## HfO2 (Pca21), interstitial H next to interstitial H, charge +1, spin 1/2, about C1 symmetry, nucleus: Hf with 7 O at 2.05 to 2.22 Å, 4.63 Å from the atom with the most spin
PBEsol on HSE06 geometries results
remark: this charge is never the stable one; the electron may be partly the host's own
net spin on the atom (in its Voronoi cell): 0.016 electrons

## c-Si, interstitial Sc, charge 0, spin 3/2, about Td symmetry, nucleus: Si with 4 Si at 2.35 Å, 9.73 Å from the atom with the most spin, mean of 12 alike
PBEsol on HSE06 geometries results
remark: the ground state is unsure; sensitive to the k-mesh
net spin on the atom (in its Voronoi cell): 0.004 electrons

## 3C-SiC (#216), silicon–carbon divacancy, 3C polytype, charge 0, spin 1, about C3v symmetry, nucleus: Si with 4 C at 1.83 to 1.91 Å, 1.83 Å from the atom with the most spin, mean of 6 alike
PBEsol on HSE06 geometries results
net spin on the atom (in its Voronoi cell): 0.015 electrons